{"compound": "Cu3ScO6", "space_group": "Cmmm, #65", "method": "r2SCAN and HSE06", "ε(0)": 17.8}
{"compound": "BeSiAsP", "space_group": "Cc, #9", "method": "r²SCAN", "ε(0)": 10.3}
{"compound": "Na6P4O10·4H2O", "space_group": "P-1, #2", "method": "r²SCAN", "ε(0)": 6.2}
{"compound": "CaYAgTe2Se", "space_group": "Cmcm, #63", "method": "r2SCAN and r2SCAN+rVV10", "ε(0)": 19.2}